DFT results

Crystal & Symmetry & System & Theory & Remark & Result \\
\hline
TiSi2 & Cmcm & C49 structure, axes a < c < b, in tension along [010], other stresses relaxed & DFT (r2SCAN) & - & deformation energy ΔE at 26.2% strain in tension 324.2 meV atom⁻¹; deformation energy ΔE at 27.5% strain in tension 345.7 meV atom⁻¹ \\
indium monophosphide (InP) & No. 216 & ordered alloy with B substituting for 1 of 8 In atoms, F$\bar{4}$3m In$_{7}$BP$_{8}$ cell, zero net charge, (111)[11$\bar{2}$] shear deformation with all other strains free to relax & DFT (r2SCAN) & - & stored elastic energy under 21% shear deformation 74.6 meV atom⁻¹; stored elastic energy under 24.5% shear deformation 96.4 meV atom⁻¹; stored elastic energy under 28% shear deformation 119.5 meV atom⁻¹; stored elastic energy under 29.8% shear deformation 131.2 meV atom⁻¹ \\
scandium trialuminide (Al$_{3}$Sc) & No. 221 & L12 structure, uniaxial-strain loading normal to (110) (transverse strains zero) & DFT (r2SCAN) & past the first instability in r2SCAN & deformation energy ΔE at 42% strain in tension 577.8 meV atom⁻¹ \\
Ge & Fd-3m & ordered alloy with In on 1 of 16 Ge sites, neutral Ge15In cell of symmetry F-43m, in tension along [111], other stresses relaxed & DFT (r2SCAN) & - & deformation energy ΔE at 1% strain in tension 0.8 meV atom⁻¹; deformation energy ΔE at 2.5% strain in tension 5.0 meV atom⁻¹; deformation energy ΔE at 5% strain in tension 20.0 meV atom⁻¹; deformation energy ΔE at 7.5% strain in tension 44.2 meV atom⁻¹; deformation energy ΔE at 10% strain in tension 76.2 meV atom⁻¹; deformation energy ΔE at 12.5% strain in tension 114.6 meV atom⁻¹ \\
hafnium(IV) carbide (HfC) & No. 225 & shear plane (111), shear direction [11$\bar{2}$], remaining stresses zero & DFT (r2SCAN) & past the first instability in r2SCAN & stored elastic energy under 42% shear deformation 1162.8 meV atom⁻¹; stored elastic energy under 45.5% shear deformation 1313.4 meV atom⁻¹; stored elastic energy under 49% shear deformation 1464.8 meV atom⁻¹ \\
ruthenium monosilicide (RuSi) & No. 221 & shear plane (110), shear direction [001], remaining stresses zero & DFT (r2SCAN) & past the first instability in r2SCAN & stored elastic energy under 14% shear deformation 68.0 meV atom⁻¹; stored elastic energy under 17.5% shear deformation 105.3 meV atom⁻¹; stored elastic energy under 21% shear deformation 146.9 meV atom⁻¹; stored elastic energy under 24.5% shear deformation 190.3 meV atom⁻¹; stored elastic energy under 28% shear deformation 234.3 meV atom⁻¹; stored elastic energy under 31.5% shear deformation 277.8 meV atom⁻¹ \\
molybdenum (Mo) & No. 229 & ordered alloy with Au substituting for 1 of 16 Mo atoms, uncharged Mo$_{15}$Au ordered cell, symmetry Pm-3m, pulled along [100] under uniaxial stress & DFT (r2SCAN) & - & deformation energy ΔE at 12.5% strain in tension 167.4 meV atom⁻¹; deformation energy ΔE at 15% strain in tension 214.8 meV atom⁻¹ \\
wolfram (W) & No. 229 & ordered alloy with Au substituting for 1 of 16 W atoms, uncharged W$_{15}$Au ordered cell, symmetry Pm-3m, pulled along [100] under uniaxial stress & DFT (r2SCAN) & - & deformation energy ΔE at 1% strain in tension 1.7 meV atom⁻¹; deformation energy ΔE at 2.5% strain in tension 10.3 meV atom⁻¹; deformation energy ΔE at 5% strain in tension 38.2 meV atom⁻¹; deformation energy ΔE at 7.5% strain in tension 78.7 meV atom⁻¹; deformation energy ΔE at 10% strain in tension 126.9 meV atom⁻¹; deformation energy ΔE at 12.5% strain in tension 177.1 meV atom⁻¹ \\
common salt (NaCl) & No. 225 & shear plane (111), shear direction [11$\bar{2}$], remaining stresses zero & DFT (r2SCAN) & past the first instability in r2SCAN & stored elastic energy under 28% shear deformation 96.4 meV atom⁻¹; stored elastic energy under 31.5% shear deformation 118.3 meV atom⁻¹; stored elastic energy under 35% shear deformation 141.0 meV atom⁻¹; stored elastic energy under 38.5% shear deformation 164.8 meV atom⁻¹; stored elastic energy under 42% shear deformation 188.9 meV atom⁻¹; stored elastic energy under 45.5% shear deformation 212.9 meV atom⁻¹ \\
trinickel aluminide (Ni$_{3}$Al) & No. 221 & L12-ordered, fully relaxed [111] tensile test & DFT (PBEsol) & - & deformation energy ΔE at 1% strain in tension 1.3 meV atom⁻¹; deformation energy ΔE at 2.5% strain in tension 7.4 meV atom⁻¹; deformation energy ΔE at 5% strain in tension 27.5 meV atom⁻¹; deformation energy ΔE at 7.5% strain in tension 58.3 meV atom⁻¹; deformation energy ΔE at 10% strain in tension 97.7 meV atom⁻¹ \\
beryllium selenide (BeSe) & No. 216 & shear plane (111), shear direction [1$\bar{1}$0], remaining stresses zero & DFT (r2SCAN) & - & stored elastic energy under 1.4% shear deformation 0.5 meV atom⁻¹; stored elastic energy under 3.5% shear deformation 3.1 meV atom⁻¹; stored elastic energy under 7% shear deformation 12.4 meV atom⁻¹; stored elastic energy under 10.5% shear deformation 27.4 meV atom⁻¹; stored elastic energy under 14% shear deformation 48.0 meV atom⁻¹; stored elastic energy under 17.5% shear deformation 73.4 meV atom⁻¹ \\